DFT results

Crystal; Space group; Case; Functional; Remark; Result
in-layer W_int in 2H-WS₂ (free-standing monolayer, εxx = εyy = +4%); -; -; HSE06; "a charge is only barely stable; such values missed their lab check"; "charge-state transition level (0/+) referenced to the VBM 0.05 eV; charge-state transition level (0/+) under the CBM 1.33 eV; (+1/0) transition level referenced to vacuum -5.84 eV"
bulk SiGe (F-43m) in which 3.7% of the germanium sites are occupied by carbon (impurity density 8.7×10²⁰ cm⁻³); -; non-SOC calculation, ordered alloy host at its undoped r2SCAN lattice constants, periodic neutral impurity array; LAK on r2SCAN geometries; "the same calculation in HSE06 missed its lab check; other states lie between the host-like edges"; calculated dopant-induced band-gap change ΔEg between host-derived band edges -0.064 eV
cyclo[C(CHCH)CCCHCHCH](ads) on Mo(321); -; -; rev-vdW-DF2; this method missed its lab check; formation energy (reference species: CH₄(g), H₂(g)) 5.87 eV
amorphous Al₂O₃ with 7.2 OH/nm²; -; reaction OH* + HCOOH → O2CH* + H2O, surface cell area 1.11 nm²; HSE06-D3(BJ)//r2SCAN+rVV10; "r2SCAN+rVV10 missed its lab check on barriers; includes a surface proton's move; one patch of a glass that a learned potential made; the slab has a lower form"; activation energy Ea referenced to the adsorbed state 0.20 eV
bare Ru(0001); -; "C atom (bonded to 2 H and 2 C; 3.4 Å above the adsorbate-free surface's top heavy atom) of intact adsorbed HexSH, coverage 0.99 per nm²"; PBEsol ΔSCF on r2SCAN+rVV10 geometries; "its lab check passed, but had no case like this; at best metastable, as a reacted form is lower"; EB(C 1s) (EF = 0, calibrated to one experimental line) 284.69 eV
Zr₄Al₃; P6/mmm; antisite Al on the Zr sublattice, Zr site, Wyckoff 2e; PBEsol + dilute-defect thermodynamics; not checked against measurements; effective defect formation energy in the stoichiometric compound at low temperature 1.49 eV
Si (Fd-3m) with N on 1.85% of the Si sites (9.2×10²⁰ cm⁻³); -; periodic array of neutral dopants, at the undoped r2SCAN lattice, site symmetry 3m, no spin-orbit coupling; HSE06 on r2SCAN geometries; "not checked against measurements; another form is close in energy, and other methods may prefer it"; "energy shift upon doping of the lowest majority-spin level of the split conduction band minimum -0.034 eV; spectral weight of the lowest level arising from conduction-band-edge splitting in the majority-spin channel 75 %; doping-induced shift of the second-lowest sublevel of the split conduction band edge (majority spin) 0.421 eV; spectral weight of the second-lowest level into which the conduction band edge splits (majority spin) 16 %"
gallium(III) nitride (GaN); -; N vacancy paired with Fe incorporated on the Ga sublattice, charge 0, spin 2, about Cs symmetry, nucleus: N with 3 Ga at 1.92 to 1.95 Å and 1 Fe at 1.99 Å, 1.99 Å from the atom with the most spin; HSE06; -; p-projected spin magnetization within the atom's PAW sphere 0.038 electrons